* TiN(100) (Fm-3m) on Li₃Sb(100) (Fm-3m), coincidence cell 3: r2SCAN+rVV10 (remark: this method failed a lab check: work of separation) separation work 0.936 J/m^2
* LaAsTe(001) (Pnma) covered by Nd₂S₃(100) (Pnma): r2SCAN+rVV10 with HSE06 band edges (remark: 4f levels left out) valence band offset (film relative to the substrate) -1.71 eV, conduction band offset (film relative to the substrate) -0.738 eV